Relaxed structures from a DFT study of Bi on As's site in InAl3As4 (P-43m)

They can include metastable forms and reference structures, such as a clean host or a free molecule. Learned potentials proposed many of the starting structures, and made any amorphous part.

A periodic cell (Al18As23BiIn6, charge +1, net moment 1 μB), relaxed in DD-RSH-CAM:
48
Lattice="-5.7807 -5.7807 5.7807 -5.7807 5.7807 5.7807 -5.7807 0 -11.5614" pbc="T T T"
As -7.311 -1.525 -10.008
As -7.333 1.488 -7.243
Al -8.555 -2.768 -5.955
In -5.738 0.025 -5.784
Al -8.68 2.872 -5.741
As -7.265 -1.485 -4.294
As -10.051 1.486 -4.276
Bi -10.009 -4.241 -4.238
Al -8.663 -0.001 -2.898
Al -2.888 -0.013 -2.906
Al -11.522 2.87 -2.905
Al -5.752 2.85 -2.886
Al -11.754 -2.778 -2.792
As -7.277 -4.279 -1.506
As -15.783 -1.515 -1.518
As -10.059 -1.505 -1.514
As -4.264 -1.514 -1.513
As -13.018 1.491 -1.546
As -7.282 1.496 -1.504
As -10.058 4.211 -1.451
Al -8.667 -2.891 -0.008
In -11.542 0.018 0.022
In -5.778 -0.015 -0.014
Al -8.66 2.848 0.034
As -10.022 -4.272 1.502
As -13.003 -1.56 1.489
As -7.298 -1.496 1.495
As -10.048 1.496 1.539
As -4.292 1.519 1.472
As -7.279 4.263 1.511
Al -5.788 -2.87 2.862
Al -8.667 -0.006 2.904
Al -2.916 0.049 2.86
Al -11.557 2.892 2.882
Al -5.779 2.883 2.888
Al -14.333 -0.189 3.002
As -4.292 -1.455 4.215
As -7.314 -4.228 4.253
As -10.061 -1.508 4.267
As -7.284 1.51 4.277
In -5.953 5.621 5.618
Al -8.7 -2.868 5.782
In -11.555 -0.015 5.786
In -5.774 0.008 5.776
Al -8.678 2.88 5.78
As -7.345 -1.443 7.265
As -10.086 1.522 7.276
Al -8.695 0.055 8.652

A periodic cell (Al18As23BiIn6, charge +2, net moment 2 μB), relaxed in DD-RSH-CAM:
48
Lattice="-5.7807 -5.7807 5.7807 -5.7807 5.7807 5.7807 -5.7807 0 -11.5614" pbc="T T T"
As -7.314 -1.516 -10.009
As -7.359 1.475 -7.219
Al -8.481 -2.765 -5.993
In -5.747 0.025 -5.782
Al -8.703 2.879 -5.74
As -7.269 -1.499 -4.273
As -10.054 1.481 -4.282
Bi -10.003 -4.199 -4.212
Al -8.675 0 -2.897
Al -2.888 -0.017 -2.899
Al -5.756 2.848 -2.88
Al -11.516 2.876 -2.933
Al -11.789 -2.772 -2.738
As -12.993 1.478 -1.576
As -7.28 -4.23 -1.507
As -15.789 -1.508 -1.525
As -10.057 -1.511 -1.511
As -4.266 -1.5 -1.505
As -7.291 1.496 -1.513
As -10.07 4.233 -1.469
Al -8.686 -2.88 0.019
In -11.536 0.022 0.018
In -5.782 -0.004 -0.008
Al -8.651 2.853 0.025
As -10.03 -4.283 1.515
As -13.001 -1.559 1.475
As -7.297 -1.49 1.498
As -10.04 1.498 1.525
As -4.292 1.524 1.484
As -7.285 4.273 1.503
Al -5.797 -2.869 2.862
Al -8.664 0.001 2.899
Al -2.926 0.041 2.863
Al -11.521 2.9 2.878
Al -5.789 2.885 2.885
Al -14.239 -0.222 3.067
As -7.318 -4.227 4.249
As -4.296 -1.48 4.238
As -10.058 -1.507 4.255
As -7.284 1.508 4.278
In -5.952 5.631 5.614
Al -8.707 -2.874 5.779
In -11.54 -0.031 5.789
In -5.783 0.007 5.777
Al -8.67 2.891 5.766
As -7.339 -1.463 7.262
As -10.081 1.545 7.268
Al -8.702 0.047 8.636

A periodic cell (Al18As23BiIn6, charge +4), relaxed in DD-RSH-CAM:
48
Lattice="-5.7807 -5.7807 5.7807 -5.7807 5.7807 5.7807 -5.7807 0 -11.5614" pbc="T T T"
As -7.307 -1.505 -10.014
As -7.328 1.485 -7.306
Al -8.333 -2.611 -6.288
In -5.769 0.045 -5.855
Al -8.674 2.86 -5.782
As -10.036 1.472 -4.339
As -7.46 -1.604 -4.182
As -4.301 1.412 -4.236
Bi -9.381 -3.899 -3.897
Al -11.501 2.853 -3.016
Al -2.891 -0.03 -2.857
Al -5.755 2.798 -2.858
Al -8.766 0.063 -2.815
Al -11.645 -2.705 -2.703
As -12.959 1.443 -1.652
As -7.479 -4.185 -1.615
As -15.745 -1.496 -1.535
As -4.296 -1.481 -1.468
As -7.306 1.498 -1.484
As -10.129 4.169 -1.454
As -10.119 -1.373 -1.361
In -5.822 -0.007 0.022
Al -8.801 -2.855 0.072
In -11.589 0.134 0.123
Al -8.663 2.832 0.063
As -12.947 -1.631 1.446
As -7.329 -1.522 1.502
As -4.312 1.529 1.473
As -7.319 4.272 1.522
As -10.041 1.533 1.593
Al -5.809 -2.892 2.836
Al -2.94 0.054 2.82
Al -8.651 0.002 2.909
Al -11.508 2.912 2.919
Al -5.772 2.894 2.888
Al -14.075 -0.523 3.219
As -10.044 -1.532 4.224
As -4.349 -1.448 4.204
As -7.312 -4.212 4.257
As -7.282 1.525 4.265
In -6.011 5.546 5.514
Al -8.668 2.899 5.746
Al -8.705 -2.88 5.794
In -11.496 -0.134 5.828
In -5.823 0.018 5.78
As -10.097 1.548 7.225
As -7.29 -1.515 7.272
Al -8.696 0.024 8.573

A periodic cell (Al18As23BiIn6, charge +3, net moment 1 μB), relaxed in DD-RSH-CAM:
48
Lattice="-5.7807 -5.7807 5.7807 -5.7807 5.7807 5.7807 -5.7807 0 -11.5614" pbc="T T T"
As -7.32 -1.516 -9.977
As -7.377 1.466 -7.197
Al -8.487 -2.739 -5.99
In -5.714 0.044 -5.784
Al -8.714 2.871 -5.723
As -7.242 -1.481 -4.293
As -10.066 1.479 -4.277
Bi -9.878 -4.081 -4.049
Al -8.652 0.007 -2.926
Al -2.888 -0.012 -2.895
Al -5.754 2.84 -2.875
Al -11.516 2.868 -2.916
Al -11.894 -2.753 -2.731
As -7.317 -4.22 -1.561
As -10.025 -1.565 -1.582
As -13.013 1.481 -1.578
As -15.772 -1.483 -1.504
As -4.265 -1.504 -1.512
As -7.291 1.493 -1.513
As -10.074 4.202 -1.441
Al -8.671 -2.882 0.025
In -11.551 0.002 -0.015
In -5.773 0.004 -0.013
Al -8.645 2.838 0.032
As -10.017 -4.264 1.52
As -12.987 -1.575 1.461
As -7.293 -1.477 1.487
As -10.041 1.468 1.502
As -4.294 1.539 1.491
As -7.295 4.282 1.502
Al -5.799 -2.851 2.854
Al -8.66 0 2.896
Al -2.942 0.048 2.873
Al -11.514 2.899 2.85
Al -5.802 2.9 2.89
Al -14.244 -0.3 3.082
As -10.066 -1.497 4.242
As -4.302 -1.474 4.232
As -7.313 -4.195 4.26
As -7.289 1.517 4.276
In -6.036 5.575 5.573
Al -8.731 -2.858 5.78
In -11.55 -0.039 5.778
In -5.782 0.017 5.763
Al -8.671 2.893 5.767
As -7.362 -1.433 7.24
As -10.108 1.554 7.254
Al -8.717 0.068 8.625
